Calculated properties

Crystal  Symmetry  System  Method  Remark  Ionization energy [eV]
Cu1 O1 S1 Sc1 (100)  P4/nmm, no. 129  film thickness 14.4 Å  r²SCAN+D3(BJ)-ATM  doubtful: the cells may differ in a second way, such as a distortion that only some of them made, so their differences needn't come from the stated change  4.23